First-principles data

Calculations on Re replacing Si in wurtzite-stannite MgCu2SiS4 (1 of 4 replaced) with DFT-PBEsol yield a net spin moment of the cell of 1 μB and a largest spin moment on one atom of 0.445 μB. With GAM, we obtain for Ta replacing Ti in Ruddlesden-Popper Sr2TiO4 (1 of 9 replaced) (remark: doubtful) a net spin moment of the cell of 0.106 μB and a largest spin moment on one atom of 0.013 μB. With r2SCAN+rVV10, we obtain for O replacing F (site 1 of 3) in CaTiF5 (No. 15) (1 of 20 replaced) a net spin moment of the cell of 3 μB and a largest spin moment on one atom of 0.752 μB. Calculations on Se replacing Bi in CsNaTlBi (No. 160) (1 of 8 replaced) with DFT-r2SCAN yield a net spin moment of the cell of 1 μB and a largest spin moment on one atom of 0.114 μB. Calculations on Pt replacing Ca in CaO (1 of 16 replaced) with DFT-r2SCAN yield a net spin moment of the cell of 2 μB and a largest spin moment on one atom of 1.292 μB. With DFT-r2SCAN, we obtain for a neutral Cu-on-As antisite in CuAsO4 (C2/c) (36-atom cell) a net spin moment of the cell of 4 μB and a largest spin moment on one atom of 0.997 μB. Calculations on a neutral Be vacancy (site 1 of 2) in Be2Cd2Zn3S7 (No. 8) (supercell of 42 atoms) with DFT-PBEsol (remark: doubtful: the moment doesn't fit the electron count, so bands are partly filled on this k-mesh) yield a net spin moment of the cell of 0.651 μB and a largest spin moment on one atom of 0.102 μB. With mTASK, we obtain for Ga replacing Fe in Ba3FeO4 (No. 167) (1 of 4 replaced) (remark: doubtful) a net spin moment of the cell of 13 μB. Calculations on N replacing O (site 3 of 5) in ZnMoO4 (No. 12) (1 of 16 replaced) with DFT-r2SCAN yield a net spin moment of the cell of 1 μB and a largest spin moment on one atom of 0.688 μB. Calculations on O replacing F (site 1 of 3) in SrMnF5 (No. 15) (1 of 20 replaced) with r2SCAN+rVV10 (remark: not the ground state) yield a net spin moment of the cell of 15 μB and a largest spin moment on one atom of 3.402 μB. With DFT-r2SCAN, we obtain for Cd replacing Tl in cubic perovskite MgTlF3 (1 of 8 replaced) a net spin moment of the cell of 1 μB and a largest spin moment on one atom of 0.511 μB. With r2SCAN+rVV10, we obtain for Ru substituting for In in beta-InSe (P63/mmc) (1 in 16) a net spin moment of the cell of 1 μB and a largest spin moment on one atom of 0.668 μB. With DFT-r2SCAN, we obtain for Ba substituting for Rb (site 2 of 2) in Rb4KH5 (R-3m) (1 in 12) (remark: doubtful) a net spin moment of the cell of 0.333 μB and a largest spin moment on one atom of 0.032 μB. Calculations on Ge replacing As in Ca3AsClBr2 (No. 123) (1 of 4 replaced) with DFT-HSE06 yield a net spin moment of the cell of 1 μB and a largest spin moment on one atom of 0.284 μB. Calculations on a neutral Fe-on-Ga antisite defect in Cr2FeGaN (No. 123) (supercell of 30 atoms) with DFT-HSE06 yield a net spin moment of the cell of 54.46 μB and a largest spin moment on one atom of 3.136 μB. Calculations on Cl substituting for Se (site 2 of 3) in La3MnGaSe7 (P63) (1 in 28) with DFT (LDA) (remark: not the ground state) yield a net spin moment of the cell of 19 μB and a largest spin moment on one atom of 4.500 μB.